Computed values

monoclinic ordered Ta0.5Nb0.5P2 (space group #8) by PET-MAD-S 1.6 (machine-learned potential) => lowest optical phonon at the zone centre (negative if imaginary) 145.8 cm⁻¹